{"formula": "YTaN2O", "sg": "Pmc2_1", "xc": "r2SCAN meta-GGA", "remark": "doubtful", "mean κ_lat (T = 300 K) [W/m·K]": 3.222, "direction-averaged lattice contribution to the thermal conductivity at room temperature with every element isotopically pure [W/m·K]": 3.223}
{"formula": "GeSi6C", "sg": "R3m", "case": "+1.6% [1-100] uniaxial strain", "xc": "r2SCAN meta-GGA", "lowest optical-branch frequency at the BZ center (negative for an imaginary mode) [cm-1]": 91.06}